Zn3CdTe4 (space group P63mc) | DFT-LDA | calculated smallest direct gap: 1.091 eV
ordered Ga0.5Al0.5N (space group #160), uniaxially strained by -0.75% along [11-20] | WC | calculated smallest direct gap: 2.634 eV